First-principles data

formula  system  functional  remark  log10 of the uptake rate on W(110) over that on Si3N4 (150 °C)  log10 of the uptake rate on W(110) over that on Si3N4 (250 °C)  log10 of the uptake rate on W(110) over that on Si3N4 (350 °C)
bare W(110) versus amorphous Si3N4 with 4.3 NH2 and 4.3 NH per nm²  initial uptake of bis(acetylacetonato)dioxomolybdenum with no inhibitor, precursor at 10 Pa  transition-state theory on rev-vdW-DF2//r2SCAN+rVV10 (no better than guessing on published processes)  this method missed its lab check on sticking probabilities; first steps on ideal surfaces, not a film's selectivity; one patch of a glass that a learned potential made; the slab has a lower form; this approach missed its lab check on selectivity; uptake on Si3N4 may be too low; uptake on W(110) may be too high  3.0  3.8  4.2